compound & space group & system & method & formation energy [eV] \\
\hline
NiTi$_2$ & #140 & neutral antisite Ni on the Ti sublattice (Ni$_\text{Ti}$), 24-atom cell, Ni-rich & DFT-PBEsol & -0.74 \\